First-principles data

- amorphous InGaZnO4 cooled from the melt at 270 K/ps, In atom (neighbours O at 2.06, 2.09 and 2.19 Å; nearest metal In at 3.02 Å; 2.47 Å from the defect) with the most spin in its sphere at an O vacancy holding one H (charge 0; as H on metal; the missing O was bonded to 2 In and 2 Zn; nearest metals Zn at 1.9 Å, In at 2.0 Å, In at 2.5 Å, Zn at 2.8 Å and In at 3.5 Å): LAK on r2SCAN geometries (remark: not checked against measurements; a learned potential made the glass; the isotropic part lacks core polarization; this form is never the stable one in HSE06) isotropic ¹¹⁵In hyperfine coupling 4651 MHz, principal ¹¹⁵In hyperfine value (smallest in size) 4540 MHz, principal ¹¹⁵In hyperfine value (middle in size) 4542 MHz, principal ¹¹⁵In hyperfine value (largest in size) 4870 MHz